When the reaction Se-Se + HCl → Se-Cl + H-Se of one molecule with one Se-Se bond in amorphous GeSe2 network (at one 2.34 Å bond picked for a low transition state and for a low product, with the attacked Se bonded to 1 Se and 1 Ge, and the leaving Se to 1 Se and 1 Ge at an angle of 101° to the bond) is calculated with PBE0-D3(BJ) on r2SCAN+rVV10 geometries (remark: a learned potential made the glass; the highest of 2 saddles; the attacked bond doesn't fully break), the calculated zone-centre energy gap of the cell at the reaction's saddle point is 2.59 eV.
When an O atom (bonded to 4 In at 2.13 to 2.45 Å) in amorphous In-Ga oxide (In:Ga = 2:1) (defect-free, quenched sample 7) is calculated with HSE06 on r2SCAN geometries (remark: such values missed their lab check; a learned potential made the glass), the ¹⁷O QCC (C_Q) is 1.62 MHz.